First-principles data

Task: estimate the B2GP-PLYP-D3(BJ)//ωB97X-D3(BJ) result for the gas-phase dissociative ionization e⁻ + W(CO)4(NCMe) → W(CO)3(NCMe) + CO⁺ + 2 e⁻ (NCMe: acetonitrile) (remark: not checked against measurements).
Answer: thermochemical threshold E$_{th}$(0 K) 15.89 eV

Q: What does ωB97M-V//ωB97X-D3(BJ) give for the gas-phase ion-pair formation e⁻ + MoCl4(NMe2) → MoCl4⁻ + NMe2⁺ (rearranged) + e⁻ (remark: not checked against measurements; far from the other functionals)?
A: The thermochemical threshold E$_{th}$(0 K) is 4.47 eV.

Task: estimate the PBE0-D3(BJ)//ωB97X-D3(BJ) result for the gas-phase dissociative electron attachment e⁻ + As(NEtMe)2(OH) → As(NEtMe)(OH)⁻ + NEtMe (remark: not checked against measurements).
Answer: thermochemical threshold E$_{th}$(0 K) 1.65 eV

Task: estimate the CCSD(T)//ωB97X-D3(BJ) result for the gas-phase dissociative ionization e⁻ + GaBr3(OMe2) → GaBr3⁺ + Me2O + 2 e⁻ (remark: not checked against measurements).
Answer: thermochemical threshold E$_{th}$(0 K) 11.51 eV

Q: What does CCSD(T)//ωB97X-D3(BJ) give for the gas-phase dipolar dissociation e⁻ + Fe(CO)$_{3}$(N$_{2}$) → Fe(CO)$_{2}$(N$_{2}$)⁻ + CO⁺ + e⁻ (remark: not checked against measurements; some of this molecule's thresholds have a large triples correction; spin-contaminated)?
A: The thermochemical threshold E$_{th}$(0 K) is 14.41 eV.

Q: What does ωB97M-V//ωB97X-D3(BJ) give for the gas-phase ion-pair formation e⁻ + BMe2(CH2SiMe3) → BMe(CH2SiMe3)⁺ + CH3⁻ + e⁻ (remark: not checked against measurements)?
A: The thermochemical threshold E$_{th}$(0 K) is 9.72 eV.

Task: estimate the PBE0-D3(BJ)//ωB97X-D3(BJ) result for the gas-phase dissociative ionization e⁻ + Hf(NHMe)(NMe2)3 → Hf(NMe2)3⁺ + NHMe + 2 e⁻ (remark: not checked against measurements).
Answer: thermochemical threshold E$_{th}$(0 K) 9.39 eV

Task: estimate the B2GP-PLYP-D3(BJ)//ωB97X-D3(BJ) result for dissociative electron ionisation of an isolated MgH(NiPr$_{2}$) molecule into MgH⁺, neutral NiPr$_{2}$ and 2 outgoing electrons (remark: not checked against measurements).
Answer: thermochemical threshold E$_{th}$(0 K) 10.09 eV

Task: estimate the PBE0-D3(BJ)//ωB97X-D3(BJ) result for the gas-phase dissociative ionization e⁻ + SnMe3(NiPr2) → SnMe3⁺ + NiPr2 + 2 e⁻ (remark: not checked against measurements).
Answer: thermochemical threshold E$_{th}$(0 K) 8.81 eV

Task: estimate the r²SCAN-D4//ωB97X-D3(BJ) result for the gas-phase dissociative ionization e⁻ + PtF(acac) → PtF⁺ + acac + 2 e⁻ (acac: acetylacetonato) (remark: not checked against measurements; includes a large, rough spin-orbit shift; a ground state's spin is unsure).
Answer: thermochemical threshold E$_{th}$(0 K) 13.97 eV

Task: estimate the CCSD(T)//ωB97X-D3(BJ) result for the gas-phase dissociative electron attachment e⁻ + SbH(NEtMe)2 → SbH(NEtMe)⁻ + NEtMe (remark: not checked against measurements).
Answer: thermochemical threshold E$_{th}$(0 K) 1.04 eV

Task: estimate the r²SCAN-D4//ωB97X-D3(BJ) result for the gas-phase ion-pair formation e⁻ + SbH2(SMe) → SbH2⁻ + SMe⁺ (rearranged) + e⁻ (remark: not checked against measurements).
Answer: thermochemical threshold E$_{th}$(0 K) 8.98 eV

Task: estimate the CCSD(T)//ωB97X-D3(BJ) result for the gas-phase ion-pair formation e⁻ + HfCl3(O2CH) → HfCl3⁺ + O2CH⁻ + e⁻ (remark: not checked against measurements).
Answer: thermochemical threshold E$_{th}$(0 K) 10.01 eV

Q: What does CCSD(T)//ωB97X-D3(BJ) give for the gas-phase dissociative electron attachment e⁻ + AlMe2(OSiMe3) → AlMe2 + OSiMe3⁻ (remark: not checked against measurements)?
A: The thermochemical threshold E$_{th}$(0 K) is 2.95 eV.

Task: estimate the B2GP-PLYP-D3(BJ)//ωB97X-D3(BJ) result for the gas-phase dissociative electron attachment e⁻ + YCl3(NMe3) → YCl2(NMe3) + Cl⁻ (remark: not checked against measurements).
Answer: thermochemical threshold E$_{th}$(0 K) 2.28 eV

Task: estimate the PBE0-D3(BJ)//ωB97X-D3(BJ) result for the gas-phase dissociative ionization e⁻ + Nb(tBu)F4 → Nb(tBu)F3⁺ + F + 2 e⁻ (remark: not checked against measurements).
Answer: thermochemical threshold E$_{th}$(0 K) 12.11 eV